Within r2SCAN, of the electrons alone, at long wavelengths, SiPN₃ (P2₁) is found to have a refractive index of 1.987 and a birefringence of 0.117.

CoZn₃ (I4/mmm) was studied in r2SCAN, where its formation energy equals 0.0 eV per atom.

Sr5Si2Bi (I4/mcm) was studied in r2SCAN, where its computed band gap equals 0.0 eV.

In₂Sb₂Te₅ (P3̄m1) was studied in the RPA on formation and cohesion (on r2SCAN's orbitals) (remark: from fcc In), where its formation energy by the RPA equals -0.166 eV per atom.

Within HSE06, NaFeAlH₆ (F4̄3m) is found to have a computed least direct gap of 3.92 eV.

Within r2SCAN, a (001) slab of Zn₂Sn₂Sb₃N (C2) is found to have a surface energy of 0.4 J/m².

monoclinic InTaO₄ was studied in r2SCAN, where its formation energy equals -2.6 eV per atom.

Ag₂ZrTeO₆ (R3̄) was studied in HSE06, where its volume equals 12 Å³ per atom.

Within r2SCAN+U, ZnNi₂O₄ (I4₁/a) is found to have a shear modulus of 69 GPa and a Young's modulus of 185 GPa.

GdCoAl₄ (Cmcm) (double counting: fixed, bands: r2scan, kelvin: 600) was studied in r2SCAN+DMFT at 600 K with a fixed double counting, paramagnetic, where its paramagnet's gap by DMFT equals 0.0 eV, its mass enhancement by DMFT equals 1.09, its electronic heat capacity coefficient γ by DMFT, per formula unit equals 5.2 mJ/(mol K²), its paramagnet's largest lasting local moment along one axis by DMFT equals 0.07 μB and its largest instantaneous local moment along one axis by DMFT equals 1.27 μB.

MnP-type FeAs (double counting: fixed, kelvin: 600) was studied in r2SCAN+DMFT at 600 K with a fixed double counting, where its magnetic ions' share of the states at the poorer edge of the gap by DMFT, taken as 0 if there is no gap or a wide band sets it equals 0.00 %.

Ba₃Ni₆V₂O₈(AsO₄)₄ (P1) was studied in HSE06, where its computed band gap equals 4.5 eV.

Within r2SCAN, rock-salt HfN (Fm-3m) is found to have a density of 13.80 g/cm³, an energy above competing phases of 39 meV/atom, a cohesive energy of 7.45 eV/atom and a states at Fermi level of 0.30 per eV per atom. As measured, it has a density of 13.8 g/cm³ (NaCl type, X-ray density) and a cohesive energy of 371 kcal/mol.

The (001) surface of K2SrTa2O7 (I4/mmm) was studied in r2SCAN, where its ionization potential equals 4.2 eV.

LiMgAs (P4/nmm) was studied in r2SCAN+rVV10, where its relative energy of the half-Heusler form equals -133 meV per atom.

Within r2SCAN, Ni₂B (I4/mcm) is found to have a shear modulus of 114 GPa and a Young's modulus of 300 GPa.